First-principles data

* AsH3 adsorption on fluorinated rutile-phase TiO2(110) (5.2 F_t and 5.2 F_br per nm²), non-dissociative adsorption, θ = 0.87 nm⁻²: r2SCAN+rVV10 (remark: the surface is metastable, as it has a lower form) shortest nonbonded As···F distance between adsorbate As and surface F 3.19 Å, largest As-H bond length change upon adsorption -0.003 Å